Calculated properties

Pt2TlIn (001) surface (Pmmn), slab: large
functional: r2SCAN meta-GGA
E_ads(H) from r2SCAN: -0.49 eV

Ni7Pt (Fm-3m), (111) surface
functional: r2SCAN meta-GGA
E_ads(H) from r2SCAN: -0.75 eV
E_ads of OOH (r2SCAN): 3.39 eV
r2SCAN adsorption energy of H relative to that of OOH: -4.14 eV

Ir2Au4Be2Al (001) surface (I4/mmm), slab: large
functional: r2SCAN meta-GGA
E_ads(H) from r2SCAN: 0.07 eV
E_ads(O) from r2SCAN: 2.55 eV
r²SCAN adsorption energy difference ΔE_H* − ΔE_O*: -2.48 eV

Fe9Co2Cu (001) surface (P4/mmm), slab: large
functional: r2SCAN meta-GGA
E_ads(H) from r2SCAN: -0.32 eV
E_ads(N) from r2SCAN: -1.46 eV
r²SCAN adsorption energy difference ΔE_H* − ΔE_N*: 1.14 eV

TaSiAs (001) surface (P4/nmm), slab: large
functional: r2SCAN meta-GGA
E_ads(H) from r2SCAN: -0.09 eV
E_ads(S) from r2SCAN: 0.20 eV
r²SCAN adsorption energy difference ΔE_H* − ΔE_S*: -0.30 eV

Mn5Rh4Au4Sn (100) surface (Cmmm), slab: large
functional: r2SCAN meta-GGA
E_ads(H) from r2SCAN: 0.04 eV
E_ads(O) from r2SCAN: 1.69 eV
r²SCAN adsorption energy difference ΔE_H* − ΔE_O*: -1.65 eV

L10 PdHg (101) surface, slab: large
functional: r2SCAN meta-GGA
E_ads(H) from r2SCAN: -0.15 eV
E_ads(S) from r2SCAN: -0.59 eV
r²SCAN adsorption energy difference ΔE_H* − ΔE_S*: 0.44 eV

ZrSiO (001) surface (P4/nmm), slab: large
functional: r2SCAN meta-GGA
E_ads(H) from r2SCAN: -0.78 eV

Nb4VBi2 (001) surface (I4/mmm), slab: large
functional: r2SCAN meta-GGA
E_ads(H) from r2SCAN: 0.49 eV

Ni4Ge3Si (P21/m), (001) surface, slab: large
functional: r2SCAN meta-GGA
E_ads(H) from r2SCAN: -0.25 eV
E_ads(O) from r2SCAN: 0.19 eV
r²SCAN adsorption energy difference ΔE_H* − ΔE_O*: -0.45 eV

Hf3Ru2Pb2 (001) surface (I4/mmm), slab: large
functional: r2SCAN meta-GGA
E_ads(H) from r2SCAN: 0.56 eV

Co2NiSn6 (Immm), slab: large
functional: r2SCAN meta-GGA
E_ads(H) from r2SCAN: -0.19 eV
E_ads(O) from r2SCAN: 0.90 eV
r²SCAN adsorption energy difference ΔE_H* − ΔE_O*: -1.09 eV

Co2MnN3 (010) surface (Imm2)
functional: r2SCAN meta-GGA
E_ads(H) from r2SCAN: -0.77 eV
E_ads of OH (r2SCAN): -0.17 eV
r2SCAN adsorption energy of H relative to that of OH: -0.60 eV

Rb2Cu5Te5 (Cmcm), (010) surface, slab: large
functional: r2SCAN meta-GGA
E_ads(H) from r2SCAN: 0.63 eV

LiPrCo26Ni14Al4B12 (0001) surface (R3m)
functional: r2SCAN meta-GGA
E_ads(H) from r2SCAN: -0.63 eV

Ta16Ru7 (I4/mmm), (001) surface, slab: large
functional: r2SCAN meta-GGA
E_ads(H) from r2SCAN: -0.40 eV

RuIr2Zn9 (0001) surface (P6_3/mmc)
functional: r2SCAN meta-GGA
E_ads(H) from r2SCAN: -0.57 eV

Cu3Ir4O12 (Im-3), (310) surface
functional: r2SCAN meta-GGA
E_ads(H) from r2SCAN: -1.58 eV
E_ads of CH3 (r2SCAN): -0.40 eV
r2SCAN adsorption energy of H relative to that of CH3: -1.18 eV

Pd12Cu3Sn4 (0001) surface (P6_3/m), slab: large
functional: r2SCAN meta-GGA
E_ads(H) from r2SCAN: -0.51 eV
E_ads(S) from r2SCAN: -1.43 eV
r²SCAN adsorption energy difference ΔE_H* − ΔE_S*: 0.92 eV

YZr3N4 (100) surface (Pm-3m)
functional: r2SCAN meta-GGA
E_ads(H) from r2SCAN: -0.58 eV

K2InCr2HfSe8 (C2/m), (001) surface
functional: r2SCAN meta-GGA
E_ads(H) from r2SCAN: -0.60 eV
E_ads of OH (r2SCAN): 0.54 eV
r2SCAN adsorption energy of H relative to that of OH: -1.14 eV

Sc4ZrN5 (I4/mmm), slab: large
functional: r2SCAN meta-GGA
E_ads(H) from r2SCAN: 0.00 eV

RuPtBi6 (001) surface (Pmn2_1), slab: large
functional: r2SCAN meta-GGA
E_ads(H) from r2SCAN: 0.25 eV
E_ads of OOH (r2SCAN): 3.68 eV
r2SCAN adsorption energy of H relative to that of OOH: -3.43 eV

MoFe42Si13As2 (I4mm), (001) surface, slab: large
functional: r2SCAN meta-GGA
E_ads(H) from r2SCAN: -0.41 eV
E_ads(S) from r2SCAN: -0.94 eV
r²SCAN adsorption energy difference ΔE_H* − ΔE_S*: 0.53 eV

CuAsTe (0001) surface (P-3m1), slab: large
functional: r2SCAN meta-GGA
E_ads(H) from r2SCAN: 0.05 eV

Ti3Cu2C2 (0001) surface (R-3m), slab: large
functional: r2SCAN meta-GGA
E_ads(H) from r2SCAN: -0.28 eV
E_ads(Cl) from r2SCAN: -1.92 eV
r²SCAN adsorption energy difference ΔE_H* − ΔE_Cl*: 1.64 eV

Rh2In2Sn (P-4c2), (102) surface
functional: r2SCAN meta-GGA
E_ads(H) from r2SCAN: -0.34 eV
E_ads(S) from r2SCAN: -1.00 eV
r²SCAN adsorption energy difference ΔE_H* − ΔE_S*: 0.66 eV

Pd16B3 (C2/c)
functional: r2SCAN meta-GGA
E_ads(H) from r2SCAN: -0.63 eV
E_ads(O) from r2SCAN: 0.28 eV

Ti3Re2AuHg (001) surface (P4/mmm)
functional: r2SCAN meta-GGA
E_ads(H) from r2SCAN: -0.04 eV

Cu4Zn (I4/mmm), (105) surface, slab: large
functional: r2SCAN meta-GGA
E_ads(H) from r2SCAN: -0.38 eV
E_ads(Cl) from r2SCAN: -1.27 eV
r²SCAN adsorption energy difference ΔE_H* − ΔE_Cl*: 0.89 eV

Ni2GeSi (P2_1/m), slab: large
functional: r2SCAN meta-GGA
remark: −0.24 eV on another face
E_ads(H) from r2SCAN: -0.61 eV

FePd3In (Cmmm), (010) surface, slab: large
functional: r2SCAN meta-GGA
E_ads(H) from r2SCAN: 0.23 eV
E_ads(O) from r2SCAN: 1.52 eV
r²SCAN adsorption energy difference ΔE_H* − ΔE_O*: -1.29 eV